DFT results

PBEsol on r2SCAN geometries gives a single interstitial Nb atom in a-Ir₄₅Ta₅₅ (relaxation started from the biggest holes in the network, averaged over sites) (remark: not checked against measurements; a learned potential made the glass) a solution energy relative to bulk Nb of 0.20 eV and a solution energy at the transition state of the lowest-barrier hop (bulk Nb reference) of 2.15 eV.